First-principles data

Compound, Space group, Theory, Formation energy from the elements [eV per atom]
LaYAgAl, P4mm, PBEsol, -0.3